Computed values

DFT (LDA) predicts that MgAgCd2 [Fm-3m] has a min. optical phonon freq. at Γ (imag. as negative) of 119.6 cm^-1.

DFT-PBE predicts that Co2 Fe3 Pd1 [Cmmm, no. 65] has a ΔE$_f$ of 0.02 eV/atom.

HSE06@PBE predicts that yttrium niobate [P2$_1$, no. 4] (-0.8% (100) biaxial strain) has a calculated band-gap energy of 4.52 eV. Experiment gives unstrained YNbO4 (C2/c) a band gap of 4.1 eV.

DFT-PBEsol predicts that Pb2HfSnO6 [I4mm] (at 2 GPa) has an average electron effective mass of 0.31 m_0.

DFT-PBEsol gives C1 Hf1 N1 Ti1 [P4/mmm, no. 123] a volume per atom of 10.8 Å3/atom.

DFT (LDA) gives zinc pyroarsenate [C2/m, no. 12] a calculated band-gap energy of 1.60 eV.

revTPSS predicts that Mn6RuPtC2 [P4/mmm] (remark: doubtful) has a net magnetic moment μ of 0.84 μB/atom.

DFT (LDA) gives Cd1 Ge1 In2 O6 [P$\bar{6}$m2, no. 187] a volume per atom of 12.7 Å3/atom.

MACE-MPA-0 (machine-learned potential) gives Ba3Al2TiO8 [Cm] (remark: without LO-TO splitting) a maximum zone-center phonon frequency (no LO-TO splitting) of 747 cm^-1.

PET-OMat-S (machine-learned potential) predicts that Al1 Ga1 N3 Y1 [Cm, no. 8] (strained +4.5% in shear between [001] and [100]) has an E$_{strained}$ − E$_{unstrained}$ of 7.090 meV atom⁻¹ and a tangential stress of 3.857 GPa.

DFT-PBEsol gives ordered In$_{0.5}$GaAl$_{0.5}$O$_3$ [R3, no. 146] (-2.4% (0001) biaxial strain) an average electron effective mass of 0.26 m_0.

DFT-PBEsol predicts that SnSi4C5 [I-4] has a low-frequency dielectric constant of 11.4.